Simulation summary

HSE run on SiWCN (P3m1, trigonal) finished: calculated electronic band gap = 0.00 eV